First-principles data

With harmonic transition-state theory on optB88-vdW//rev-vdW-DF2, we obtain for the surface reaction SiH2Cl2(ads) → SiHCl2(ads) + H(ads) on Co/Si-terminated CoSi(100) initially covered with CH2CHCH2 at 3.4 per nm² (1.17 nm² surface supercell) (remark: the same calculation in rev-vdW-DF2 missed its lab check on clean surfaces' barriers; the layer rearranges into a higher form than its reference, and a lower one may exist; an adsorbed state may be short-lived; it may split as it lands) a log10 of the forward rate constant in s⁻¹ (200 °C) of 11.4, a log10 of the forward rate constant in s⁻¹ (300 °C) of 11.7 and a log10 of the forward rate constant in s⁻¹ (400 °C) of 12.0.
Calculations on the Al_Hf-W_Hf complex in ordered Hf0.5Zr0.5O2 in Pc, no. 7 (polar orthorhombic phase, Hf and Zr in alternate (001) planes, charge 0, spin 1/2, about C1 symmetry, nucleus: W with 7 O at 1.89 to 2.29 Å, part of the defect and with the most spin) with DD-PBE0 on HSE06 geometries (remark: transition-metal guests' couplings missed their lab check; the orbital term is left out, and may be large; the isotropic part lacks core polarization) yield an axial ¹⁸³W hyperfine coupling b (A∥ = a + 2b) of -35.6 MHz.
Calculations on the N_C-V_C complex in 4H-SiC (hexagonal and quasi-cubic C sites, net spin 0 μB at charge +1 and 1 μB at charge 0, metastable configuration at charge +1) with HSE (remark: such values missed their lab check) yield an emission width at 0 K (electron capture at charge +1) of 0.40 eV and an emission width at 0 K (hole capture at charge 0) of 0.39 eV.
With HSE06 on r2SCAN geometries, we obtain for SnO2 (P42/mnm) doped on the O site at an atomic ratio Se/(Se+O) of 3.12% (1.7×10²¹ cm⁻³) (q = 0 dopants in a periodic supercell, undoped-host r2SCAN lattice parameters, site symmetry Cs, scalar-relativistic) (remark: not checked against measurements; another form is close in energy, and other methods may prefer it) a calculated mean energy of the lowest Se p level in the gap (above the valence band edge) of 0.60 eV, a calculated bottom of the lowest Se p level in the gap (above the valence band edge) of 0.52 eV, a calculated top of the lowest Se p level in the gap (above the valence band edge) of 0.66 eV, a filling of the lowest Se p level in the gap of 100 % and a share on Se of the lowest Se p level in the gap of 28 %.
Calculations on C on P's site next to interstitial H in zinc-blende InP in F-43m (charge 0, atom: P with 4 In at 2.50 to 2.59 Å, 3.6 Å from the defect) with HSE06 ΔSCF on r2SCAN geometries (remark: such values missed their lab check, which had only other elements; one k-point can split like atoms by about 0.3 eV) yield a core-level P 2p binding-energy shift (relative to the perfect crystal) of 0.21 eV.
With DD-PBE0 on HSE06 geometries, we obtain for the Hf_La-V_La complex in A-type La2O3 (charge -3, spin 1/2, about C1 symmetry, nucleus: La with 7 O at 2.33 to 2.75 Å, 6.8 Å from the atom with the most spin) (remark: not fully relaxed; probably depends on the cell's size; the isotropic part lacks core polarization) an isotropic ¹³⁹La hyperfine coupling a of 14.8 MHz and an axial ¹³⁹La hyperfine coupling b (A∥ = a + 2b) of -0.28 MHz.
Calculations on interstitial I in TaN in P-62m (I takes a site of N and pushes that atom out, under 1 bar each of HI and H2, if no compound forms) with PBEsol on rescaled r2SCAN geometries (remark: not checked against measurements; the small cell strains the interstitial, raising its energy) yield a log10 of the solubility in I atoms per host atom (100 °C) of -169.2, a log10 of the solubility in I atoms per host atom (400 °C) of -96.4 and a log10 of the solubility in I atoms per host atom (800 °C) of -62.5.
With r2SCAN with HSE06 band edges, we obtain for a B_i center in ordered Ga0.25Al0.75P in P-43m, no. 215 (alloy with ordered site occupancies, growth conditions best suited to forming the defect, μ_B − μ_B(elemental) = -0.2 eV) (remark: a lower state may be missing; not checked against measurements) a formation energy with Fermi level in mid gap of 3.90 eV.
Calculations on a W_i center in wurtzite GaN in P6_3mc, no. 186 (charge +1, spin 1/2, about Cs symmetry, nucleus: Ga with 4 N at 1.89 to 1.98 Å and 1 W at 2.71 Å, 2.71 Å from the atom with the most spin) with HSE yield a net spin on the atom (in its Voronoi cell) of 0.018 electrons, a net s spin on the atom (in its PAW sphere) of -0.001 electrons, a net p spin on the atom (in its PAW sphere) of -0.003 electrons and a net d spin on the atom (in its PAW sphere) of 0.012 electrons.
Calculations on a Ga atom (bonded to 4 O; 3.92 Å from the defect) at an O vacancy (charge 0; the missing O was bonded to 2 In and 2 Ga; nearest metals In at 1.8 Å, Ga at 2.1 Å, Ga at 2.1 Å, In at 2.6 Å and Ga at 3.3 Å) in amorphous indium-gallium oxide (1:2 In:Ga) with r²SCAN (remark: not checked against measurements; a learned potential made the glass; with the core hole its sign may differ) yield an initial-state Ga 1s binding-energy shift (relative to its element's mean in the defect-free film) of 0.09 eV and an initial-state Ga 1s binding-energy shift (relative to the same atom without the defect) of 0.09 eV.
With GGA-PBEsol, we obtain for vacancy-assisted diffusion of substitutional In on Ta sites in Ta in Im-3m, no. 229 (path: the lowest for long-range travel) a migration barrier of 0.95 eV.
With HSE, we obtain for interstitial O near the SiO2/GaN(1-100) interface (0.6 Å into the amorphous SiO2 from interface 1, bonded to 2 Si at charge 0) (remark: one site in one model; shallow levels aren't counted; the defect moves or rebonds away from this site) a stable charge across the gap of GaN of 0.00 e.